Simulation summary

Q: What does PBE0 give for a complex of Zn at the Al position and C at the Al position (Zn_Al–C_Al) in alpha-aluminum(III) oxide [R-3c] (remark: C_Al–Zn_Al(-3) has rearranged away from the named sites; the host may rearrange around C_Al–Zn_Al(-3))?
A: The transition level above valence band (-2/-3) is 6.45 eV.

Q: What does r²SCAN with HSE06 band edges give for Ho on Al's site in PKU-5 (Al4B6O15) (site 9b at 0.02 0.77 0.06, in the growth that favours it most)?
A: The formation energy with Fermi level in mid gap is 2.87 eV.

Task: estimate the r²SCAN+rVV10 result for a random alloy of Sb0.5Bi0.5 [R-3m].
Answer: mixing energy 4.5 meV/atom, interaction parameter 0.018 eV per shared site, density 8.25 g/cm³ and volume above Vegard's law 0.8 %

Task: estimate the DFT-r2SCAN result for the (201) surface of GdTa3O9 [C2/m] (ending in Gd over 2 O).
Answer: surface energy 0.81 J/m²